## RhCl(CO)₂* → Rh(CO)₂* + Cl* on Rh(111) precovered with 11.9 Al/nm², 1.01 nm² cell
RPBE//rev-vdW-DF2 results
remark: the search may have missed a lower arrangement of the layer
apparent activation energy relative to the gas-phase reactant: -3.05 eV
transition-state energy relative to that on the clean surface, both referenced to the gas phase: -1.32 eV

## the reaction Ir(CH2CHCHCH2)(Cp)* → Ir(CH2CHCCH2)(Cp)* + H* on Ir(211) precovered with 7.7 O per nm², 1.82 nm² cell
RPBE//rev-vdW-DF2 results
remark: the barrier may be too high, as the path starts above the reactants' lowest state
apparent activation energy relative to the gas-phase reactant: 1.95 eV